DFT results

r2SCAN meta-GGA gives Sb substituting for Ge (9-fold site) in Pd3Ni4Ge4 (Imm2) (1 in 12) a density of electronic states g(E) within roughly 0.4 eV on either side of the Fermi level of 0.411 states/eV per atom.
r2SCAN meta-GGA predicts that V substituting for Mn in YMn2O6 (P-31m) (1 in 6) has a density of electronic states g(E) within roughly 0.4 eV on either side of the Fermi level of 0.353 states/eV per atom, a near-E_F spin polarization of 97.86 %, a net μ_spin per cell of 13 μB and a highest spin moment of any atom of 2.458 μB.